Crystal & Space group & Case & Method & Remark & Result \\
\hline
orthorhombic NiNb2Ta3 & Cmmm, No. 65 & - & vdW-DF & - & average DOS within approximately ±0.2 eV of the Fermi level 0.931 states/eV per atom \\
orthorhombic VNb3Y2Ge4 & C222, No. 21 & - & PBEsol & - & average DOS within approximately ±0.2 eV of the Fermi level 0.361 states/eV per atom \\
WMo3 & P2/m & +1.5% uniaxial strain along [001], other dimensions held & r2SCAN & - & average DOS within approximately ±0.2 eV of the Fermi level 0.531 states/eV per atom; average Fermi velocity 7.463 10⁵ m/s; ΔE vs. the undeformed cell 4.853 meV atom⁻¹; applied uniaxial stress (σ > 0 for tension) 6.831 GPa \\
orthorhombic Al2CoY & Cmcm, No. 63 & - & PBEsol+SOC & - & average DOS within approximately ±0.2 eV of the Fermi level 0.743 states/eV per atom \\
Ti8Pt & I4/mmm & - & r2SCAN+D3(BJ)-ATM & - & average DOS within approximately ±0.2 eV of the Fermi level 1.658 states/eV per atom \\
CeNi3B2 & P6/mmm & - & PBEsol+SOC & - & average DOS within approximately ±0.2 eV of the Fermi level 1.429 states/eV per atom \\
cubic Rh2MnSi & Fm-3m, No. 225 & - & TPSS & - & average DOS within approximately ±0.2 eV of the Fermi level 0.460 states/eV per atom; average Fermi velocity 4.111 10⁵ m/s; spin polarization P close to the Fermi level 19.08 %; largest atomic spin magnetic moment 3.625 μB \\
rhombohedral AuPd2Fe & R-3m, No. 166 & - & PBEsol & - & average DOS within approximately ±0.2 eV of the Fermi level 0.653 states/eV per atom; average Fermi velocity 4.913 10⁵ m/s; spin polarization P close to the Fermi level -55.17 %; largest atomic spin magnetic moment 2.985 μB; magnetocrystalline anisotropy energy E_MCA (positive favors an easy axis) 0.006 meV atom⁻¹; K_u 0.069 MJ/m³ \\
A15 Ti3Sb & - & - & PBEsol & - & average DOS within approximately ±0.2 eV of the Fermi level 1.626 states/eV per atom \\
trigonal Al4Cu5Pt & P3m1, No. 156 & - & HISS & doubtful & average DOS within approximately ±0.2 eV of the Fermi level 0.230 states/eV per atom \\
orthorhombic AlHf2 & Cmcm, No. 63 & - & HSE06 & - & average DOS within approximately ±0.2 eV of the Fermi level 0.519 states/eV per atom; G_VRH 64.16 GPa; E_Hill 161.7 GPa; Voigt-Reuss-Hill Poisson ratio ν_VRH 0.260; polycrystalline longitudinal sound velocity 4.335 km s⁻¹; polycrystalline transverse sound velocity 2.468 km s⁻¹ \\
hexagonal Zn5Cd & P-62m, No. 189 & - & PBEsol & - & average DOS within approximately ±0.2 eV of the Fermi level 0.320 states/eV per atom \\